Computed values

crystal, system, method, Co-Cl distance (bond that the reaction breaks) [Å], Co-Cl Mayer bond order (bond that the reaction breaks), Co-Si distance (bond that the reaction forms) [Å], Co-Si Mayer bond order (bond that the reaction forms), Si-Cl distance (bond that the reaction forms) [Å], Si-Cl Mayer bond order (bond that the reaction forms)
gas-phase insertion transition state [CoCl2···SiF2]‡ leading to Co(SiClF2)Cl, "quartet path, step 2 of 2", ωB97X-D3(BJ), 2.65, 0.30, 2.32, 0.91, 2.15, 0.92